1. melt-quenched amorphous InGaZnO4 (quench rate 270 K/ps), O atom (bonded to 2 Ga and 2 Zn; 3.20 Å from the defect) at an O vacancy holding one H (charge +1; as H on metal; the missing O was bonded to 1 Ga and 3 Zn; nearest metals Ga at 1.8 Å, Zn at 2.1 Å, Zn at 2.3 Å, Zn at 2.8 Å and Zn at 2.9 Å): HSE06 on r2SCAN geometries (remark: such values missed their lab check; a learned potential made the glass) oxygen-17 quadrupolar coupling C_Q -2.69 MHz